Computed values

At the r2SCAN meta-GGA level, Ag2Mg3Rh (#123) (remark: without LO-TO splitting) shows a highest phonon wavenumber at q = 0 (without LO–TO splitting) of 312 cm⁻¹.

At the vdW-DF3-opt1 level, alpha-FeSi2 ([001] axis strained uniaxially by +1%) (remark: without LO-TO splitting) shows a highest phonon wavenumber at q = 0 (without LO–TO splitting) of 529 cm⁻¹.